Calculated properties

- SrNi2(PO4)2 in P-1: r²SCAN+U square root of the per-axis mean-square displacement (MSD) of Sr at 0 K 0.041 angstrom, square root of the per-axis mean-square displacement (MSD) of Ni at 0 K 0.042 angstrom, square root of the per-axis mean-square displacement (MSD) of P at 0 K 0.039 angstrom, square root of the per-axis mean-square displacement (MSD) of O at 0 K 0.056 angstrom